| Formula | Case | Method | Remark | ²⁷Al quadrupolar coupling constant [MHz] | Local spin population from Voronoi analysis [electrons] |
|---|---|---|---|---|---|
| aluminium nitride (AlN) | defect pair of substitutional Zr on the Al site and substitutional B on the Al site (Zr_Al–B_Al), charge -1, spin 1, about Cs symmetry, nucleus: Al with 4 N at 1.83 to 1.92 Å, 3.45 Å from the atom with the most spin, mean of 2 alike | r2SCAN on HSE06 geometries | sensitive to the k-mesh | -5.79 | 0.014 |